{"compound": "clean Cu(100)", "system": "reaction Ru(tmm)(CO)3 → Ru(tmm)(CO)2* + CO* (Ru(tmm)(CO)3 = tricarbonyl(trimethylenemethane)ruthenium), 1.01 nm² cell, gas at 10 Pa", "method": "transition-state theory on rev-vdW-DF2//r²SCAN+rVV10", "remark": "this method missed its lab check on sticking probabilities; a higher saddle may lie on the way", "log10 of the reverse rate constant in s⁻¹ at 250 °C": 3.0}
{"compound": "pristine amorphous Al2O3", "system": "reaction [C6H6N]* + Ru(tmm)(CO)3 → [C6H6N]Ru(tmm)(CO)2* + CO (Ru(tmm)(CO)3 = tricarbonyl(trimethylenemethane)ruthenium) at a full inhibitor layer of aniline (bound by aniline → C6H6N* + H*; 2.7 per nm²), 1.11 nm² cell, gas at 10 Pa", "method": "transition-state theory on ωB97M-V//r²SCAN+rVV10", "remark": "not checked against measurements; an unconfirmed saddle; one patch of a glass that a learned potential made; with estimated vibrations", "k_B T² d ln k/dT for the reaction from the adsorbed state at 250 °C [eV]": 2.13, "log10 of the first-order rate constant for reaction of the adsorbed species, in s⁻¹, at 250 °C": -6.4, "log10 of the reverse rate constant in s⁻¹ at 250 °C": 4.7, "log10 of the reaction probability per surface collision at 250 °C": -14.3}
{"compound": "clean Ru(0001)", "system": "reaction C7H18NSi* + H2 → SiMe3(NEt2) + H* at a full inhibitor layer of (diethylamino)trimethylsilane (bound by SiMe3(NEt2) → SiC7H18N* + ½ H2; 1.9 per nm²), 1.57 nm² cell", "method": "RPBE//r²SCAN+rVV10", "remark": "r2SCAN+rVV10 missed its lab check on layers' densities and losses; other bonds change too", "overall energy change of reaction from isolated reactants to isolated products [eV]": -2.17, "byproduct desorption energy, E_des [eV]": -1.57}
{"compound": "pristine (100) surface of TiN", "system": "(cyclopentadienyl)tris(dimethylamido)zirconium adsorbed on a full inhibitor layer of aniline (bound by aniline → C6H6N* + ½ H2; 4.5 per nm²), 1.78 nm² cell", "method": "transition-state theory on optB88-vdW//r²SCAN+rVV10", "remark": "not checked against measurements; its electronic state is in doubt; with estimated vibrations", "log10 of the molecular desorption rate constant in s⁻¹ at 150 °C": 10.9, "log10 of the molecular desorption rate constant in s⁻¹ at 250 °C": 12.4}
{"compound": "hydroxylated (-111) surface of monoclinic HfO2 with terminal and bridging OH coverages of 2.3 and 2.3 nm⁻², respectively", "system": "bis(ethylcyclopentadienyl)ruthenium adsorbed on a full inhibitor layer of (dimethylamino)trimethylsilane (bound by SiMe3(NMe2) + H* → SiC3H9* + C2H7N; 3.1 per nm²), less one molecule per cell,, 1.31 nm² cell, gas at 10 Pa", "method": "transition-state theory on HSE06-D3(BJ)//r²SCAN+rVV10", "remark": "not checked against measurements; the reference layer relaxed to a lower form; with estimated vibrations", "log10 of the fractional coverage of physisorbed or chemisorbed intact molecules in equilibrium with the gas at 250 °C, not counting reactions": -7.5}
{"compound": "Si(100)-(2×1), with one NH2 and one H on each dimer, and every NH2 on the same side of the row versus amorphous SiO2 with 4.1 OH per nm²", "system": "initial uptake of tetrakis(ethylmethylamido)hafnium with no inhibitor, precursor at 10 Pa", "method": "transition-state theory on rev-vdW-DF2//r²SCAN+rVV10 (no better than guessing on published processes)", "remark": "this method missed its lab check on sticking probabilities; first steps on ideal surfaces, not a film's selectivity; one patch of a glass that a learned potential made; the slab has a lower form; this approach missed its lab check on selectivity; uptake on SiO2 may be too high", "log10 of the uptake rate on nitrided silicon over that on SiO2 at 150 °C": -2.7, "log10 of the uptake rate on nitrided silicon over that on SiO2 at 250 °C": -3.9, "log10 of the uptake rate on nitrided silicon over that on SiO2 at 350 °C": -4.7}
{"compound": "bare W(110)", "system": "reaction C6H13F3NSi* → C3H4F3* + C3H9NSi* at a full inhibitor layer of (dimethylamino)dimethyl(3,3,3-trifluoropropyl)silane (bound by SiMe2(C2H4CF3)(NMe2) → SiC6H13NF3* + CH3*; 1.3 per nm²), 1.48 nm² cell", "method": "r²SCAN+rVV10", "q_Bader of the reacting Si atom at the transition state [e]": 1.38, "q_Bader of the reacting C atom at the transition state [e]": -0.38, "q_Bader of the reacting N atom at the transition state [e]": -1.47}
{"compound": "clean C54-TiSi2(001)", "system": "reaction C2H3O2* + H2 → AcOH + H* at a full inhibitor layer of acetic acid (bound by AcOH → C2H3O2* + H*; 3.2 per nm²), 1.57 nm² cell, gas at 10 Pa", "method": "transition-state theory on r²SCAN+rVV10", "remark": "this method missed its lab check on layers' densities and losses; other bonds change too; the saddle covers only part of the step; the slab has a lower form", "k_B T² d ln k/dT for the reaction from the adsorbed state at 250 °C [eV]": 0.94, "log₁₀ of the Arrhenius prefactor for the surface reaction starting from the adsorbed state, in s⁻¹, at 250 °C": 11.5, "log10 of the first-order rate constant for reaction of the adsorbed species, in s⁻¹, at 250 °C": 2.4, "log10 of the reverse rate constant in s⁻¹ at 250 °C": 10.9, "log10 of the reaction probability per surface collision at 250 °C": -12.1}
{"compound": "amorphous MoO3 with 4.1 × 10¹⁴ OH/cm² (model of Mo native oxide)", "system": "H2O adsorbed on a full inhibitor layer of butanethiol (bound by BuSH + OH* → C4H9S* + H2O; 4.1 per nm²), 1.46 nm² cell", "method": "transition-state theory on r²SCAN+rVV10", "remark": "this method missed its lab check on layers' densities and losses; one patch of a glass that a learned potential made", "Arrhenius E_a for molecular desorption at 250 °C [eV]": 0.56, "log10 of the prefactor of molecular desorption in s⁻¹ at 250 °C": 15.8, "log10 of the molecular desorption rate constant in s⁻¹ at 150 °C": 9.1, "log10 of the molecular desorption rate constant in s⁻¹ at 250 °C": 10.4, "log10 of the molecular desorption rate constant in s⁻¹ at 350 °C": 11.2, "log10 of the molecular desorption rate constant in s⁻¹ at 450 °C": 11.8}
{"compound": "0.50 ML O/Mo(110) in the (2×1) phase (3-fold hollow sites)", "system": "reaction Ru(dmbd)(CO)3 → C9H9O3Ru* + H* (by C-H scission, on the surface's metal atoms; Ru(dmbd)(CO)3 = tricarbonyl(2,3-dimethylbutadiene)ruthenium), 1.12 nm² cell, gas at 10 Pa", "method": "transition-state theory on r²SCAN+rVV10", "remark": "this method missed its lab check on sticking probabilities; assumes that the H is carried off; includes a rearrangement of the surface", "log₁₀ of the net reaction rate per surface site (s⁻¹) at 150 °C, side reactions ignored": -6.4, "log₁₀ of the net reaction rate per surface site (s⁻¹) at 250 °C, side reactions ignored": -2.6, "log₁₀ of the net reaction rate per surface site (s⁻¹) at 350 °C, side reactions ignored": 0.0, "log₁₀ of the net reaction rate per surface site (s⁻¹) at 450 °C, side reactions ignored": 1.0}
{"compound": "clean Rh(111)", "system": "reaction MoOCl4 → MoCl4* + O*, 0.99 nm² cell", "method": "rev-vdW-DF2//r²SCAN+rVV10", "remark": "r2SCAN+rVV10 missed its lab check on barriers; a lower path may exist; its electronic state is in doubt; r2SCAN+rVV10's magnetism here may be an artefact", "transition-state energy relative to the separated reactants [eV]": -2.38}
{"compound": "a-SiO2 (4.1 OH/nm²)", "system": "reaction O-H* + Cu(hfac)2 → O-Cu(hfac)* + Hhfac (Cu(hfac)2 = bis(hexafluoroacetylacetonato)copper), 2.90 nm² cell", "method": "rev-vdW-DF2//r²SCAN+rVV10", "remark": "not checked against measurements; one patch of a glass that a learned potential made; the slab has a lower form", "E(adsorbed products) − E(separated reactants) [eV]": -0.17, "overall energy change of reaction from isolated reactants to isolated products [eV]": 0.22, "byproduct desorption energy, E_des [eV]": 0.39}
{"compound": "4H-SiC(0001) with 1 ML of H (one atop each surface Si)", "system": "reaction Si-H* + MoCl5 → Si-MoCl4* + HCl, 0.98 nm² cell, gas at 10 Pa", "method": "transition-state theory on r²SCAN+rVV10", "remark": "this method missed its lab check on sticking probabilities; from a constrained structure, not a true saddle; on the hexagonally stacked one of this polytype's two terraces; with estimated vibrations", "log₁₀ of the net reaction rate per surface site (s⁻¹) at 150 °C, side reactions ignored": -19.7, "log₁₀ of the net reaction rate per surface site (s⁻¹) at 250 °C, side reactions ignored": -16.1, "log₁₀ of the net reaction rate per surface site (s⁻¹) at 350 °C, side reactions ignored": -13.7, "log₁₀ of the net reaction rate per surface site (s⁻¹) at 450 °C, side reactions ignored": -11.8}
{"compound": "wurtzite CoO(0001) with 5.7 bridging OH per nm² (a model of cobalt's native oxide)", "system": "full inhibitor layer of bis(dimethylamino)dimethylsilane (bound by SiMe2(NMe2)2 + H* → SiC4H12N* + C2H7N), 1.40 nm² cell, 2.8 molecules per nm²", "method": "HSE06-D3(BJ)//r²SCAN+rVV10", "remark": "r2SCAN+rVV10 missed its lab check on layers' densities and losses; this form may be reached only by further steps", "mean ΔE_rxn per molecule [eV]": -1.19}
{"compound": "a-TiO2 (4.1 OH/nm²)", "system": "reaction O-H* + TiCl4 → O-TiCl3* + HCl at a full inhibitor layer of acetylacetone (enol) (bound by Hacac + OH* → C5H7O2* + H2O; 2.0 per nm²), 1.46 nm² cell, gas at 10 Pa", "method": "transition-state theory on HSE06-D3(BJ)//r²SCAN+rVV10", "remark": "not checked against measurements; from a constrained structure, not a true saddle; one patch of a glass that a learned potential made; the products lie above the transition state; with estimated vibrations", "k_B T² d ln k/dT for the reaction from the adsorbed state at 250 °C [eV]": 0.49, "log10 of the first-order rate constant for reaction of the adsorbed species, in s⁻¹, at 250 °C": 8.4, "log10 of the reaction probability per surface collision at 250 °C": 0.0}
{"compound": "bare Co(0001)", "system": "bis(ethylbenzene)molybdenum adsorbed, 1.47 nm² cell, gas at 10 Pa", "method": "transition-state theory on rev-vdW-DF2//r²SCAN+rVV10", "remark": "this method missed its lab check on desorption; a structure isn't fully relaxed; the adsorbed molecule has a nearly broken bond", "log10 of the fractional coverage of physisorbed or chemisorbed intact molecules in equilibrium with the gas at 250 °C, not counting reactions": 0.0}
{"compound": "hydroxylated wurtzite ZnO(0001), with 5.6 bridging OH per nm²", "system": "reaction [C6H6N]* + MoCl5 → Cl* + [C6H6N]MoCl4 at a full inhibitor layer of aniline (bound by aniline + OH* → C6H6N* + H2O; 4.9 per nm²), less one molecule per cell,, 1.44 nm² cell", "method": "HSE06-D3(BJ)//r²SCAN+rVV10", "remark": "not checked against measurements; from a constrained structure, not a true saddle; the polar slab has an unscreened field; the reference layer relaxed to a lower form", "transition-state energy relative to the separated reactants [eV]": 0.03}
{"compound": "Cu2O(100) with 5.6 bridging OH per nm² (a model of copper's native oxide)", "system": "reaction O-[C6H11]* + HfCl4 → O-HfCl3* + [C6H11]Cl at a full inhibitor layer of 3-hexyne (bound by hexyne + H* → C6H11*; 2.8 per nm²), 1.43 nm² cell", "method": "r²SCAN+rVV10", "remark": "an unconfirmed saddle", "q_Bader of the reacting O atom at the transition state [e]": -1.17, "q_Bader of the reacting C atom at the transition state [e]": 0.14, "q_Bader of the reacting Hf atom at the transition state [e]": 2.57, "q_Bader of the reacting Cl atom at the transition state [e]": -0.16}
{"compound": "Si0.5Ge0.5(100) with OH on each dimer's Si and H on its Ge, on alternate sides of the row", "system": "reaction Ru(tmm)(CO)3 → Ru(tmm)(CO)2* + CO (Ru(tmm)(CO)3 = tricarbonyl(trimethylenemethane)ruthenium) at a full inhibitor layer of (dimethylamino)trimethylsilane (bound by SiMe3(NMe2) + H* → SiC3H9* + C2H7N; 3.3 per nm²), 1.22 nm² cell, gas at 10 Pa", "method": "transition-state theory on ωB97M-V//r²SCAN+rVV10", "remark": "not checked against measurements; from a constrained structure, not a true saddle; one random arrangement of the alloy; with estimated vibrations", "log10 of the first-order rate constant for reaction of the adsorbed species, in s⁻¹, at 250 °C": -47.7}
{"compound": "hydroxylated m-ZrO2(-111) with 4.5 bridging OH/nm²", "system": "reaction Ru(tmm)(CO)3 → Ru(tmm)(CO)2* + CO (Ru(tmm)(CO)3 = tricarbonyl(trimethylenemethane)ruthenium) at a full inhibitor layer of ethanol (bound by EtOH + OH* → C2H5O* + H2O; 4.5 per nm²), less one molecule per cell,, 1.33 nm² cell", "method": "ωB97M-V//r²SCAN+rVV10", "remark": "not checked against measurements; a spectator ligand has slipped on or left its metal", "overall energy change of reaction from isolated reactants to isolated products [eV]": 1.40}
{"compound": "bare cubic TaN(100), distorted", "system": "pentakis(dimethylamido)tantalum adsorbed on a full inhibitor layer of bis(dimethylamino)dimethylsilane (bound by SiMe2(NMe2)2 → SiC4H12N* + C2H6N*; 1.3 per nm²), 1.54 nm² cell", "method": "rev-vdW-DF2//r²SCAN+rVV10", "remark": "not checked against measurements; its electronic state is in doubt; the ideal slab's distortion is peculiar to this cell", "adsorption energy of the intact molecule, negative when bound [eV]": -0.76}
{"compound": "amorphous Si3N4 with 4.3 NH2 and 4.3 NH per nm², carrying the product of Ru(PhEt)(Et-chd) → Ru(PhEt)* + Et-chd", "system": "reaction Ru(PhEt)* + H2 → Ru(PhEt)(H2) (which leaves the surface, with the co-reactant's H-H bond parted), 1.16 nm² cell", "method": "r²SCAN+rVV10", "remark": "not checked against measurements; a higher saddle may lie on the way; a lower path may exist; a spin crossing wasn't calculated; includes a rearrangement of the surface; its edge-sharing tetrahedra may be unusually reactive; its electronic state is in doubt; one patch of a glass that a learned potential made; the precursor's own reaction is doubtful; the reference surface relaxed to a lower form; the slab has a lower form; the surface rearranged as it relaxed", "activation energy E_a referenced to the adsorbed state [eV]": 0.58}
{"compound": "amorphous WO3 surface bearing 4.1 OH groups per square nanometer, a model of the native oxide on W metal", "system": "HfCl4 adsorbed on a full inhibitor layer of butylphosphonic acid (bound by BuPO3H2 + OH* → PC4H10O3* + H2O; 1.4 per nm²), less one molecule per cell,, 1.46 nm² cell, gas at 10 Pa", "method": "transition-state theory on ωB97M-V//r²SCAN+rVV10", "remark": "not checked against measurements; one patch of a glass that a learned potential made; with estimated vibrations", "log10 of the fractional coverage of physisorbed or chemisorbed intact molecules in equilibrium with the gas at 250 °C, not counting reactions": -1.4}
{"compound": "clean Pt(111)", "system": "MoCl5 adsorbed on a full inhibitor layer of pyridine (bound by pyridine → C5H4N* + ½ H2; 4.2 per nm²), 1.67 nm² cell", "method": "r²SCAN+rVV10", "remark": "not checked against measurements; the adsorbed precursor is ionized, so this holds only at about one per cell", "adsorption energy of the intact molecule, negative when bound [eV]": -2.30}
{"compound": "Si(100)-2×1 fully covered by H–Si–Si–NH2 dimers with the same orientation along the row", "system": "reaction [C4H9S]* + Ru(EtCp)2 → EtCp* + [C4H9S]Ru(EtCp) (Ru(EtCp)2 = bis(ethylcyclopentadienyl)ruthenium) at a full inhibitor layer of butanethiol (bound by BuSH + NH2* → C4H9S* + NH3; 3.4 per nm²), 1.18 nm² cell, gas at 10 Pa", "method": "transition-state theory on r²SCAN+rVV10", "remark": "not checked against measurements; from a constrained structure, not a true saddle; the final products' energy is unknown; with estimated vibrations", "log₁₀ of the net reaction rate per surface site (s⁻¹) at 150 °C, side reactions ignored": -57.4, "log₁₀ of the net reaction rate per surface site (s⁻¹) at 250 °C, side reactions ignored": -47.1, "log₁₀ of the net reaction rate per surface site (s⁻¹) at 350 °C, side reactions ignored": -40.1}
{"compound": "Ge(100)-(2×1), with one H on each dimer atom", "system": "bis(ethylcyclopentadienyl)ruthenium adsorbed, 1.28 nm² cell", "method": "rev-vdW-DF2//r²SCAN+rVV10", "remark": "not checked against measurements", "adsorption energy of the intact molecule, negative when bound [eV]": -0.61}